Simulation summary

When monoclinic P21/c HfO2 co-doped with Sc (3.12%) and P (3.12%) on the cation sublattice (cell and ions relaxed to zero stress, single Hf30ScPO64 SQS cell) is calculated with r2SCAN+rVV10, the ECN of Sc is 6.4, the average first-shell bond length of Sc is 2.145 Å, the ECN of Hf is 6.5, the average first-shell bond length of Hf is 2.118 Å, the ECN of P is 4.0 and the average first-shell bond length of P is 1.555 Å.